formula	system	theory	remark	zero-point correction to the adsorption energy before reaction [eV]
β-Si₃N₄(0001) with respective NH₂ and NH surface densities of 6.0 and 6.0 nm⁻²	reaction N-H* + Al2Me6 → N-Al2Me5* + CH4 (first ligand exchange), 1.50 nm² supercell	r2SCAN+rVV10	a bond of the adsorbed molecule has already changed	0.01